Computed values

platinum disulfide in P63mc, sheet, 1 monolayer
functional: HSE06+D3(BJ)
optical absorption of the free-standing film at λ = 589 nm: 0.000 %
optical absorption of the free-standing film at λ = 193 nm: 5.126 %

Al2Br3P3Si2 in P31m, sheet, 4-layer stack
functional: rev-vdW-DF2
cleavage energy: 0.28 J m⁻²

LaAg2Al2 in I4/mmm, (100) surface, 6.7 Å film
functional: r2SCAN meta-GGA
γ_surf: 1.21 J m⁻²

OSc2Zr(100) surface in Cmmm, 7.2 Å thick film
functional: DFT-LDA
density of states within about 0.2 eV of the Fermi energy: 1.120 states/eV per atom